## alpha-quartz SiO2 [P3221]
rigid-ion Morse (force field) results
remark: doubtful
energy per atom referenced to the C2/c structure: 17.78 meV atom⁻¹

## monoclinic Hf2N2O [P21/m]
SCAN results
remark: doubtful: it includes the strain energy of another functional's geometry
energy per atom referenced to the C2/c structure: 37.78 meV atom⁻¹

## ferroelectric LiTaO3 [R3c], initial space group Cc
r²SCAN results
remark: doubtful: it includes the strain energy of another functional's geometry
energy per atom referenced to the C2/c structure: -67.13 meV atom⁻¹

## rutile GeO2 [P42/mnm]
DFT-LDA results
remark: doubtful: it includes the strain energy of another functional's geometry
energy per atom referenced to the C2/c structure: -206.1 meV atom⁻¹

## SbO2 [Pna21]
SCAN results
remark: doubtful: it includes the strain energy of another functional's geometry
energy per atom referenced to the C2/c structure: 1.66 meV atom⁻¹

## R-Nb2O5
DFT-LDA results
remark: doubtful: it includes the strain energy of another functional's geometry
energy per atom referenced to the C2/c structure: 23.58 meV atom⁻¹

## paraelectric LiNbO3
GGA-PBE results
remark: doubtful: it includes the strain energy of another functional's geometry
energy per atom referenced to the C2/c structure: 0.89 meV atom⁻¹

## cubic fluorite SnO2
rev-vdW-DF2 results
energy per atom referenced to the C2/c structure: -122.8 meV atom⁻¹

## CaIrO3-type MgGeO3
rigid-ion Morse (force field) results
energy per atom referenced to the C2/c structure: 72.09 meV atom⁻¹

## orthorhombic titanium vanadium oxide (TiVO4) [Cmmm]
PET-OMat-S (machine-learned potential) results
energy per atom referenced to the C2/c structure: -0.88 meV atom⁻¹